Calculated properties

bare tungsten(110), reaction SiH3(NSi2H6) → SiH3* + NSi2H6* at a full inhibitor layer of aniline (bound by aniline → C6H6N* + ½ H2; 2.7 per nm²), in-plane cell area 1.48 nm²; r2SCAN+rVV10 (remark: not checked against measurements; an unconfirmed saddle; other bonds change too; the true top may be higher); apparent activation energy relative to the separated reactants: -1.29 eV; transition-state energy difference between the inhibited and uninhibited surfaces (inhibited − uninhibited, each at its best site): 5.05 eV
clean (001) surface of C54-TiSi₂, reaction MoO2Cl2 → MoOCl2* + O* at a full inhibitor layer of aniline (bound by aniline → C6H6N* + H*; 4.5 per nm²), 1.57 nm² supercell, gas pressure 10 Pa; transition-state theory on optB88-vdW//r2SCAN+rVV10 (remark: not checked against measurements; from a constrained structure, not a true saddle; the product can fall back, so it assumes a further step that takes 1 s; the slab has a lower form; the top may be a constrained point on the way into the layer; with estimated vibrations); log10 of the net rate per site in s⁻¹ at 250 °C, ignoring competing reactions: -10.9; log10 of the net rate per site in s⁻¹ at 400 °C, ignoring competing reactions: -9.0
bare molybdenum(110), reaction C8H20NSi* → CH2* + C7H18NSi* at a full inhibitor layer of butyl(dimethylamino)dimethylsilane (bound by SiMe2(nBu)(NMe2) → SiC8H20N* + ½ H2; 2.0 per nm²), in-plane cell area 1.54 nm²; r2SCAN+rVV10 (remark: an unconfirmed saddle); dTS(Si–C) of the bond cleaved in the reaction: 1.99 angstrom; lower bound on the magnitude of the imaginary vibrational frequency at the transition state: 72 cm-1
amorphous HfO₂ with 6.7 × 10¹⁴ F atoms/cm², reaction F* + Hf(MeCp)2Me(OMe) → OMe* + Hf(MeCp)2MeF (Hf(MeCp)2Me(OMe) = methoxo(methyl)bis(methylcyclopentadienyl)hafnium), in-plane cell area 1.19 nm²; r2SCAN+rVV10 (remark: one patch of a glass that a learned potential made; the saddle may be that of another motion; the slab has a lower form); Bader partial charge on the reacting F atom in the transition-state structure: -0.76 e; Bader partial charge on the reacting O atom in the transition-state structure: -1.23 e
GaN(0001) with 3/4 ML OH and 1/4 ML H₂O on the top-layer Ga atoms, reaction MoF6 → MoF5* + F*, in-plane cell area 1.05 nm²; optB88-vdW//r2SCAN+rVV10 (remark: r2SCAN+rVV10 missed its lab check on barriers; includes a surface proton's move; other bonds change too; the polar slab has an unscreened field; the saddle may be that of another motion; the slab has a lower form); ETS − EIS, with the adsorbed state as initial state (IS): 1.20 eV
bare cubic TaN(100), distorted, reaction Ta(NMe2)5 → Ta(NMe2)4* + NMe2* (Ta(NMe2)5 = pentakis(dimethylamido)tantalum) at a full inhibitor layer of bis(dimethylamino)dimethylsilane (bound by SiMe2(NMe2)2 → SiC4H12N* + C2H6N*; 1.3 per nm²), 1.54 nm² cell, gas at 10 Pa; transition-state theory on optB88-vdW//r2SCAN+rVV10 (remark: not checked against measurements; from a constrained structure, not a true saddle; its electronic state is in doubt; the ideal slab's distortion is peculiar to this cell; with estimated vibrations); Arrhenius activation energy Ea with the adsorbed state as initial state, T = 250 °C: 1.54 eV; log10 of the first-order rate constant for reaction of the adsorbed species, in s⁻¹, at 250 °C: -4.6; base-10 logarithm of the per-site forward rate in s⁻¹ at 250 °C, assuming no reverse reaction: -10.7
a-Al₂O₃ slab with 7.2 surface OH per nm², reaction O-H* + SiHCl3 → O-SiCl3* + H2, 1.11 nm² supercell, gas pressure 10 Pa; transition-state theory on optB88-vdW//r2SCAN+rVV10 (remark: r2SCAN+rVV10 missed its lab check on sticking probabilities; a higher saddle may lie on the way; includes a surface proton's move; one patch of a glass that a learned potential made; other bonds change too; the slab has a lower form); log10 of the first-order rate constant for reaction of the adsorbed species, in s⁻¹, at 250 °C: 6.5
bare copper(111), HfCl4 adsorbed on a full inhibitor layer of FC6H4NH2 (bound by FC6H4NH2 → C6H5NF* + ½ H2; 5.4 per nm²), less one molecule per cell,, in-plane cell area 1.48 nm²; transition-state theory on r2SCAN+rVV10 (remark: not checked against measurements; with estimated vibrations); Arrhenius activation energy of molecular desorption at 250 °C: 0.42 eV; log₁₀ of the Arrhenius prefactor for desorption of the intact molecule, in s⁻¹, at 250 °C: 16.8; log10[k_des,mol (s⁻¹)] at 150 °C: 11.9; log10[k_des,mol (s⁻¹)] at 250 °C: 12.8
β-Si3N4(0001) with 6.0 OH and 6.0 NH per nm², carrying the product of O-H* + Ru(cymene)(chd) → O-Ru(cymene)(chd·H)*, reaction Ru(cymene)(chd·H)* + H2 → RuH(cymene)(chd·H)* + H* (with that H on an atom that held the fragment), in-plane cell area 1.50 nm²; ωB97M-V//r2SCAN+rVV10 (remark: not checked against measurements; a lower path may exist; the slab has a lower form); ETS − EIS, with the adsorbed state as initial state (IS): 1.29 eV; apparent activation energy relative to the separated reactants: 1.18 eV
bare Ru(10-10), full inhibitor layer of aniline (bound by aniline → C6H6N* + ½ H2), 0.92 nm² cell, 3.3 molecules per nm²; optB88-vdW//r2SCAN+rVV10 (remark: r2SCAN+rVV10 missed its lab check on layers' densities and losses; its electronic state is in doubt; this form may be reached only by further steps); average energy change of the reaction per molecule: -1.88 eV
Si(110):H with one Si–H bond per top-layer atom, reaction Si-H* + Hf(NEtMe)4 → Si-Hf(NEtMe)3* + HNEtMe (Hf(NEtMe)4 = tetrakis(ethylmethylamido)hafnium), in-plane cell area 1.25 nm²; ωB97M-V//r2SCAN+rVV10 (remark: not checked against measurements; crowded by its periodic images); reaction energy to the fully separated products, referenced to the separated reactants: -0.18 eV
a-SiO₂ slab with 4.1 surface OH per nm², reaction O-[C3H9Si]* + Ni(dmap)2 → O-Ni(dmap)* + [C3H9Si]dmap (Ni(dmap)2 = bis(1-dimethylamino-2-propoxo)nickel) at a full inhibitor layer of (dimethylamino)trimethylsilane (bound by SiMe3(NMe2) + H* → SiC3H9* + C2H7N; 2.8 per nm²), in-plane cell area 1.45 nm²; rev-vdW-DF2//r2SCAN+rVV10 (remark: not checked against measurements; one patch of a glass that a learned potential made; the slab has a lower form); energy of the adsorbed products relative to the separated reactants: 1.67 eV; reaction energy to the fully separated products, referenced to the separated reactants: 1.07 eV
clean (100)-oriented TiN surface, tricarbonyl(trimethylenemethane)ruthenium adsorbed on a full inhibitor layer of methanesulfonic acid (bound by MeSO3H → CH3SO3* + ½ H2; 5.6 per nm²), in-plane cell area 1.78 nm²; r2SCAN+rVV10 (remark: not checked against measurements; its electronic state is in doubt); ΔE_ads for the molecularly adsorbed state (negative = stable): -0.40 eV
amorphous MoO3 with 4.1 OH per nm² (a model of molybdenum's native oxide), reaction MoCl5 → MoCl4* + Cl* at a full inhibitor layer of bis(dimethylamino)dimethylsilane (bound by SiMe2(NMe2)2 + H* → SiC4H12N* + C2H7N; 2.0 per nm²), less one molecule per cell,, 1.46 nm² cell, gas at 10 Pa; transition-state theory on r2SCAN+rVV10 (remark: not checked against measurements; one patch of a glass that a learned potential made; the reference layer relaxed to a lower form; the top may be a constrained point on the way into the layer; with estimated vibrations); log10 of the prefactor of the reaction from the adsorbed state in s⁻¹ at 400 °C: 13.2; log10 of the first-order rate constant for reaction of the adsorbed species, in s⁻¹, at 400 °C: 6.2
amorphous WO₃ with 4.1 OH/nm² (model of the native oxide on W), reaction C6H11* + H2O → C6H12O + H* at a full inhibitor layer of 3-hexyne (bound by hexyne + H* → C6H11*; 2.7 per nm²), 1.46 nm² supercell, gas pressure 10 Pa; transition-state theory on rev-vdW-DF2//r2SCAN+rVV10 (remark: r2SCAN+rVV10 missed its lab check on layers' densities and losses; an approximate top, which may be no true saddle; one patch of a glass that a learned potential made; the loss may only thin the layer; with estimated vibrations); log10 of the net rate per site in s⁻¹ at 150 °C, ignoring competing reactions: -19.9; log10 of the net rate per site in s⁻¹ at 250 °C, ignoring competing reactions: -15.6; log10 of the net rate per site in s⁻¹ at 350 °C, ignoring competing reactions: -12.7; log10 of the net rate per site in s⁻¹ at 450 °C, ignoring competing reactions: -10.6
NiSi(010) without adsorbates, in the Pnma convention that takes b as the shortest axis, reaction Ru(tmm)(CO)3 → Ru(tmm)(CO)2* + CO* (Ru(tmm)(CO)3 = tricarbonyl(trimethylenemethane)ruthenium) at a full inhibitor layer of aniline (bound by aniline → C6H6N* + H*; 2.7 per nm²), less one molecule per cell,, 1.13 nm² supercell, gas pressure 10 Pa; transition-state theory on optB88-vdW//r2SCAN+rVV10 (remark: not checked against measurements; from a constrained structure, not a true saddle; the slab has a lower form; the top may be a constrained point on the way into the layer; with estimated vibrations); log10 of the reverse rate constant in s⁻¹ at 250 °C: 1.6